First-principles data

Calculations on interstitial H in 4H-SiC (space group P63mc) (4H polytype, charge -1, C3v symmetry) with PBEsol at r2SCAN's lattice yield a mean distance from H to 4 Si neighbours (for the defect's H, 96-site cell, one k-point) of 1.816 Å.